DFT results

Formula, Space group, System, Functional, Remark, Result
cubic aluminum arsenide, F-43m, "under a constant hydrostatic tension of 2 GPa, in tension along [111], other stresses relaxed, stress and strain counted from the hydrostatic state", r²SCAN, on a k-mesh that may miss the band edges, calculated band gap (at 12.5% tensile strain) 0.87 eV; calculated band gap (at 15% tensile strain) 0.68 eV; calculated band gap (at 17.5% tensile strain) 0.59 eV
V_O + 2 F near the a-HfO2/a-Al2O3 interface, -, 0.1 Å into the amorphous Al2O3 from interface 1, HSE, one site in one model; its depth differs with its charge, "net spin moment (charge state +1) 1 μB; largest Hirshfeld spin of one atom, on O (charge state +1) 0.73 μB"
rock salt Al0.67Sc0.33N with Ca on 8.33% of the cation sites and Si on 8.33% of the cation sites, -, "stress-free, one quasi-random Al24Sc16Si4Ca4N48 cell", r²SCAN+rVV10, -, effective coordination number of Al 5.5; mean bond length of Al 2.058 Å; effective coordination number of Sc 5.7; mean bond length of Sc 2.183 Å; effective coordination number of Ca 5.7; mean bond length of Ca 2.289 Å
a-In-Zn-O (cation ratio In:Zn = 1:3), -, "Zn atom (bonded to 4 O at 1.89 to 2.04 Å), defect-free, quenched sample 6", LAK on r²SCAN geometries, such values missed their lab check; a learned potential made the glass, quadrupole coupling C_Q of ⁶⁷Zn 24.0 MHz
4H-silicon carbide, -, "boron-magnesium pair (B_C–Mg_Si), on the quasi-cubic site of C and the quasi-cubic site of Si, net spin 0 μB at charge -1 and 1 μB at charge -2, in a metastable form at charge -1", HISS, this method missed its lab check, transition level above valence band (-1/-2) 2.08 eV; transition level below conduction band (-1/-2) 1.60 eV
a free-standing (101) film of 6 cation layers cut from tetragonal (P42/nmc) Hf0.5Zr0.5O2, -, "indexed on a 3.6 × 3.6 × 5.2 Å cell, Hf and Zr in alternate planes, with 2 H2O taken up on each face, doped with 1 Sr for Hf and 1 O vacancy per 45 Å² cell, dopants in the second cation layer at the face with the higher vacuum level before doping", r²SCAN+rVV10, not checked against measurements; includes a lasting rearrangement of the host; sensitive to the arrangement of H, change on doping in the vacuum-level step (face with the higher vacuum level before doping minus face with the lower vacuum level before doping) -1.54 eV
bare W(110) surface, -, "Cl atom (bonded to 3 W of the surface; one of 3 alike) of the adsorbed product of the step TiCl2* → TiCl* + Cl* (earlier: TiCl4 dissociates at its bond to Cl, then the fragment gives Cl to the face), coverage 0.88 per nm²", r²SCAN on r²SCAN+rVV10 geometries, the product may have lower forms, "Bader charge of Cl (ground state) -0.65 e; Bader charge of Cl (with the core hole, counting its charge) -0.13 e; adsorbate's gain of Bader electrons with the core hole (which overstates the charge transfer) 0.55; range of the initial-state Cl 2p3/2 shifts over the like atoms (highest less lowest) 0.10 eV"
bare RuAl(110) surface, -, "ordered monolayer of the carboxylic acid C13H23F3O2 (R-COOH → RCOO* + ½ H2, R = 12,12,12-trifluorododecyl), 3.19 molecules per nm², 2 per cell", optB88-vdW on rev-vdW-DF2 geometries, this kind of calculation missed its lab check; r2SCAN+rVV10's magnetism here may be an artefact; such changes were mostly too negative; noisy by about 0.05 eV, change in work function on coating -0.40 eV
rock-salt-structured MgO with Mg-site Be substitution (4 in 16 f.u.), -, "one quasi-random cell, (001) film clamped to the lattice of VN, space group P1, pseudocubic axes a ≤ b", r²SCAN+rVV10, not checked against measurements; the film keeps a shear from its dopants' order, lattice constant a 4.082 Å; lattice constant b 4.090 Å; lattice constant c 4.222 Å
amorphous phase of In-Ga-Zn-O with 1:2:1 cation stoichiometry, -, "Ga atom (with a share of the trapped electrons; neighbours O at 1.91, 1.92 and 1.95 Å; nearest metal In at 2.67 Å; 1.71 Å from the defect) at an O vacancy with one H 3.5 Å away (charge -1; as H on metal; the missing O was bonded to 1 In and 2 Ga; the metals nearest to the vacant site are In at 1.5 Å, Ga at 1.7 Å, In at 2.6 Å, Ga at 2.9 Å and Ga at 3.2 Å)", r²SCAN, "a learned potential made the glass; metals trap two of the electrons, and in HSE06 such forms are almost never as stable as charge +1", gain of s electrons in the atom's sphere (relative to the same atom without the defect) 0.08
cubic rhodium aluminide, Pm-3m, "ruthenium diffusion via vacancies, on Rh's site, paired with a vacancy of Rh", optB86b-vdW on r²SCAN geometries, not checked against measurements, solute-vacancy binding energy (positive if they attract) -0.07 eV
MoF6 adsorbed on bare hexagonal La2O3(0001), -, "coverage 0.83 per nm², intact", ωB97M-V//r²SCAN+rVV10, "not checked against measurements; partly dissociated, with a bond stretched by over 18%; at best metastable, as a reacted form is lower in r2SCAN+rVV10; a bond of the surface opens", adsorption energy (negative if bound) -3.13 eV
monoclinic HfO2, P21/c, "Ca on Hf's site next to Ta on Hf's site, charge -2, spin 1/2, about C1 symmetry, nucleus: Hf with 7 O at 2.05 to 2.24 Å, 3.41 Å from the atom with the most spin", HSE, hardly checked against measurements for such a metal; the isotropic part lacks core polarization, principal ¹⁷⁷Hf hyperfine value (smallest in size) 18.0 MHz; principal ¹⁷⁷Hf hyperfine value (middle in size) 18.7 MHz; principal ¹⁷⁷Hf hyperfine value (largest in size) 19.1 MHz
2H-MoTe2 (P63/mmc) substitutionally doped with bromine to 5.4×10²⁰ cm⁻³ (2.08% of the tellurium sites), -, "bulk layered crystal, periodic array of neutral dopants, at the undoped r2SCAN+rVV10 lattice, site symmetry m, no spin-orbit coupling", TASK on r²SCAN+rVV10 geometries, "not checked against measurements; another form is close in energy, and other methods may prefer it", magnetic moment per dopant 1 μB; magnetic moment on Br 0.01 μB; magnetic moment on Br's neighbors 1.51 μB
all-amorphous HfO2-on-In3GaZn2O8 stack, -, O atom (bonded to 1 In at 2.02 Å and 2 Hf at 2.11 to 2.12 Å; 2.4 Å from the defect's centre; 0.3 Å into the amorphous In3GaZn2O8 from the interface) at an O vacancy (charge 0; 0.7 Å into the amorphous In3GaZn2O8 from the interface) in a stack, HSE06 ΔSCF, atoms' shifts narrowly missed their lab check; one small model of the interface, core-level O 1s binding-energy shift (relative to the same atom without the defect) 0.16 eV
amorphous HfO2 on amorphous SiO2, -, Hf atom (bonded to 1 H at 1.90 Å and 6 O at 1.98 to 2.50 Å; bonded to the added H; 3.5 Å into the amorphous HfO2 from the interface) at interstitial H (charge -1; 2.9 Å into the amorphous HfO2 from the interface) in a stack, HSE, one small model of the interface; includes a wider rearrangement of the stack, intrinsic-atomic-orbital (IAO) charge of Hf (ground state) 1.45 e